Calculated properties

Ca2PbO4 (space group Pbam), (010) surface, 9.7 Å film | MS2 (remark: doubtful: it includes the strain energy of another functional's geometry) | surface energy γ 1.1 J m⁻²
rhombohedral MgSnSSe(112̄0) slab (space group R3m), t_film = 5.9 Å | MACE-MPA-0 (machine-learned potential) | surface energy γ 0.3 J m⁻²
orthorhombic PtPdGe₂(010) slab (space group Pmc2₁), t_film = 12.3 Å | AM05 (remark: doubtful: it includes the strain energy of another functional's geometry) | surface energy γ 1.9 J m⁻²
orthorhombic Cs₂Se₃(100) slab (space group Cmc2₁), t_film = 8.1 Å | PBE | surface energy γ 0.1 J m⁻²
orthorhombic PbF₂ (lead fluoride) (space group P2₁2₁2₁), (001) face, t_film = 16.1 Å | PBEsol | surface energy γ 0.3 J m⁻²
MgIn (space group P4/mmm), (110) surface, 6.9 Å film | MACE-MPA-0 (machine-learned potential) | surface energy γ 0.5 J m⁻²
hexagonal FeGe (space group P6/mmm), (10-10) surface, 10.0 Å film | LDA (remark: doubtful: it includes the strain energy of another functional's geometry) | surface energy γ 2.2 J m⁻²
hexagonal ZnTe (zinc telluride) (space group P6₃mc), (101̄0) face, t_film = 7.4 Å | MACE-MPA-0 (machine-learned potential) | surface energy γ 0.3 J m⁻² [measured: ZnTe (F-43m): surface energy = 0.56 J/m² ((110) face, fracture energy, fracture experiments)]